Computed values

K2V3O8 (space group P4bm) by Meep, on r2SCAN+U with the gap of HSE06 -> wire-grid polarizer extinction ratio at 365 nm 2.8 dB, WGP transmission T (λ = 365 nm) 85 %
molybdenum trifluoride (space group R-3c) by Meep, on r2SCAN+U with the gap of HSE06 -> wire-grid polarizer extinction ratio at 365 nm 0.0 dB, WGP transmission T (λ = 365 nm) 96 %
Ruddlesden–Popper Sr3V2O7 by Meep, on r2SCAN+U with the gap of HSE06 -> wire-grid polarizer extinction ratio at 365 nm 0.2 dB, WGP transmission T (λ = 365 nm) 96 %
CsAu3Pb4 (space group P4/mmm) by Meep, on r2SCAN -> wire-grid polarizer extinction ratio at 365 nm 25.7 dB, WGP transmission T (λ = 365 nm) 66 %
orthorhombic perovskite SRO by Meep, on r2SCAN -> wire-grid polarizer extinction ratio at 365 nm 16.5 dB, WGP transmission T (λ = 365 nm) 66 %
FeCo3Al2 (space group P-3m1) by Meep, on r2SCAN -> wire-grid polarizer extinction ratio at 365 nm 27.8 dB, WGP transmission T (λ = 365 nm) 66 %
Sc4Mg3Fe (space group P4/mmm) by Meep, on r2SCAN -> wire-grid polarizer extinction ratio at 365 nm 20.5 dB, WGP transmission T (λ = 365 nm) 64 %
BiV5O10 (space group P1) by Meep, on r2SCAN+U with the gap of HSE06 -> wire-grid polarizer extinction ratio at 365 nm 10.4 dB, WGP transmission T (λ = 365 nm) 76 %
Er5Pt2Tl4 (space group Pbam) by Meep, on r2SCAN -> wire-grid polarizer extinction ratio at 365 nm 25.1 dB, WGP transmission T (λ = 365 nm) 66 %
Y4BTe3 (space group Cmmm) by Meep, on r2SCAN -> wire-grid polarizer extinction ratio at 365 nm 16.0 dB, WGP transmission T (λ = 365 nm) 72 %
NaZnSb2 (space group Pmmn) by Meep, on r2SCAN+rVV10 -> wire-grid polarizer extinction ratio at 365 nm 32.5 dB, WGP transmission T (λ = 365 nm) 64 %
HfAl4C4 (space group P-3m1) by Meep, on r2SCAN -> wire-grid polarizer extinction ratio at 365 nm 6.7 dB, WGP transmission T (λ = 365 nm) 84 %
TiTe5 (space group Cmcm) by Meep, on r2SCAN -> wire-grid polarizer extinction ratio at 365 nm 27.8 dB, WGP transmission T (λ = 365 nm) 65 %
Zr4FePt (space group I422) by Meep, on r2SCAN -> wire-grid polarizer extinction ratio at 365 nm 26.0 dB, WGP transmission T (λ = 365 nm) 66 %
Y3FeGe3 (space group C2/m) by Meep, on r2SCAN -> wire-grid polarizer extinction ratio at 365 nm 28.4 dB, WGP transmission T (λ = 365 nm) 65 %
Pd7Au5 (space group C2/m) by Meep, on r2SCAN+rVV10 -> wire-grid polarizer extinction ratio at 365 nm 22.8 dB, WGP transmission T (λ = 365 nm) 66 %